compound  case  functional  ΔE vs. the undeformed cell [meV atom⁻¹]  uniaxial stress (tension positive) [GPa]
K2NiF4-type Ba₂ZrO₄  -1.5% uniaxial deformation along [110]  PET-OMAD-S+D3(BJ) (machine-learned potential)  1.880  -2.499